Computed values

monoclinic Bi2Sb4SeTe8 [Cm], (100) plane strained biaxially by +1.5% by PBE+D3(BJ) → strain energy Es 2.274 meV/atom, half-trace of the in-plane stress tensor (compression negative) 0.757 GPa
Ge2Si [Pmn21], -4.5% uniaxial strain along [001] by Tersoff (force field) → strain energy Es 15.15 meV/atom, uniaxial stress σ (positive in tension) -4.778 GPa
orthorhombic ZnMg3O4 [Cmmm], uniaxial strain ε = -2.4% along [010] by rigid-ion Morse (force field) → strain energy Es 4.605 meV/atom, uniaxial stress σ (positive in tension) -6.834 GPa
Ba2TiSnO6 [P4/mmm], +2% biaxial strain in the (001) plane by r2SCAN → strain energy Es 9.913 meV/atom, half-trace of the in-plane stress tensor (compression negative) 6.017 GPa
B3N2P [Cm], -2.4% uniaxial strain along [010] by GFN1-xTB (tight binding) → strain energy Es 8.288 meV/atom, uniaxial stress σ (positive in tension) -14.45 GPa
tetragonal Zn5Se2Te3 [I-4m2], +3% axial strain along [001] at fixed cross-section by Stillinger-Weber (force field) → strain energy Es 6.768 meV/atom, uniaxial stress σ (positive in tension) 2.755 GPa
orthorhombic In8AsPSb6 [Imm2], uniaxial strain ε = +1.5% along [100] by PBE → strain energy Es 1.168 meV/atom, uniaxial stress σ (positive in tension) 0.743 GPa
hexagonal MoWN2 [P63/mmc], (0001) plane strained biaxially by +1.5% by PET-MAD-S 1.6 (machine-learned potential) → strain energy Es 8.087 meV/atom, half-trace of the in-plane stress tensor (compression negative) 8.229 GPa